Calculated properties

crystal; case; theory; remark; kiz (Maxwellian, Te = 2 eV) [m³/s]; kiz (Maxwellian, Te = 3 eV) [m³/s]; kiz (Maxwellian, Te = 5 eV) [m³/s]; kiz (Maxwellian, Te = 10 eV) [m³/s]
gaseous GaCl2(OSiMe3); name: dichloro(trimethylsiloxo)gallium; binary-encounter-Bethe (BEB) theory on G0W0 levels//ωB97X-D3(BJ); not checked against measurements; 3.6e-16; 3.6e-15; 2.7e-14; 1.5e-13
gaseous Te(SH)2; name: bis(sulfanyl)tellurium; binary-encounter-Bethe (BEB) theory on G0W0 levels//ωB97X-D3(BJ); not checked against measurements; 8.6e-16; 5.7e-15; 3e-14; 1.3e-13
gaseous WF6(thf); name: hexafluoro(tetrahydrofuran)tungsten; binary-encounter-Bethe (BEB) theory on Hartree-Fock orbitals with an ωB97M-V threshold; not checked against measurements; 8.2e-17; 1e-15; 1.1e-14; 8.1e-14
gaseous FeF2(CO)3; name: tricarbonyldifluoroiron; binary-encounter-Bethe (BEB) theory on G0W0 levels//ωB97X-D3(BJ); not checked against measurements; 1.5e-16; 1.4e-15; 1.1e-14; 7.3e-14